Formula; Symmetry; Case; Theory; Remark; Formation energy from the elements [eV per atom]; observed
Fe2GeSi; P-6m2, hexagonal; -; DFT-LDA; doubtful: it includes the strain energy of another functional's geometry; -0.26; -
Sn4Ag3Cu2Ni3; P2/m, monoclinic; -; PW91; doubtful: it includes the strain energy of another functional's geometry; 0.00; -
Sn4Ge10SiC; Pm; -; AM05; -; 0.25; -
Ga3AlAs2N2; Fmm2, orthorhombic; -; GGA-PBE; -; -0.30; -
indium(II) telluride; R3m, rhombohedral; -; SevenNet-0+D3(BJ) (machine-learned potential); -; -0.28; InTe (I4/mcm): formation enthalpy = -17.2 kcal/mol (298 K)
AlTa; P-6m2, hexagonal; -; r²SCAN; doubtful: it includes the strain energy of another functional's geometry; -0.22; AlTa (phase not stated): formation enthalpy = -19.2 kcal/mol (298 K)
PbZrHf2Ba4O12; I4/mmm, tetragonal; -; GGA-PBE; -; -2.90; -
ZrHfCo4Ge4; Cmmm, orthorhombic; -; WC; -; -0.45; -
Sn2Ge3Se2TeS2; Cm, monoclinic; -; SevenNet-l3i5 (machine-learned potential); -; -0.27; -
calcium difluoride; Pnma, orthorhombic; -; DFT-LDA; doubtful: it includes the strain energy of another functional's geometry; -4.36; CaF2 (fluorite, Fm-3m): formation enthalpy = -1219.6 kJ/mol (298.15 K)
SnGeSe3S; Pm, monoclinic; -; r2SCAN+D3(BJ); doubtful: it includes the strain energy of another functional's geometry; -0.31; -
NbTaN; P4/nmm, tetragonal; -; GGA-PBE; -; -0.69; -
Al3Ga2In3P7N; Cm, monoclinic; -; GGA-PBEsol; -; -0.33; -
Al6Te3Se2S; -; two-dimensional (2D) nanosheet; LAK; doubtful: it includes the strain energy of another functional's geometry; -0.57; -
NbSnSe2Te2; P2/m; -; rev-vdW-DF2; -; -0.38; -
Al3NiPt; P3m1, trigonal; -; r2SCAN+rVV10; -; -0.83; -